First-principles data

gaseous Mo(O)EtCl, name: chloro(ethyl)oxomolybdenum / ωB97M-V//ωB97X-D3(BJ) / weight of Mo-centered 4d orbitals in the rearranged anion's excess-electron orbital 76 % / weight of Cl-centered 3p orbitals in the rearranged anion's excess-electron orbital 9 % / weight of O-centered 2p orbitals in the rearranged anion's excess-electron orbital 6 % / r.m.s. radius of the captured electron's orbital in the anion after structural rearrangement 1.5 angstrom